Compound & Theory & Remark & Gibbs adsorption energy within the harmonic approximation at 200 °C and 10 Pa [eV] & Gibbs adsorption energy within the harmonic approximation at 300 °C and 10 Pa [eV] & Gibbs adsorption energy within the harmonic approximation at 400 °C and 10 Pa [eV] \\
\hline
Al(C2H5)2(MeCp) adsorbed on Al/Sc-terminated Al3Sc(111) & r2SCAN+rVV10//rev-vdW-DF2 & the same calculation in rev-vdW-DF2 missed its lab check on binding energies & -0.21 & 0.09 & 0.39 \\
SiH$_{3}$CH$_{3}$ adsorbed on the Si-terminated C54 TiSi$_{2}$(111) surface & r2SCAN+rVV10//rev-vdW-DF2 & the same calculation in rev-vdW-DF2 missed its lab check on binding energies & 0.68 & 0.90 & 1.13 \\